We ran DD-RSH-CAM on CdZn3S2Te2 (P3m1, no. 156) and found that its theoretical widest DOS gap near the Fermi level EF is 1.662 eV and its theoretical energy gap between occupied and unoccupied states is 1.662 eV.